Computed values

With r2SCAN, we obtain for intermetallic ZnGa₂Sn (space group Cmcm, orthorhombic) an interband ε2 (3 eV) of 8.6 and an interband ε2 (5 eV) of 1.5.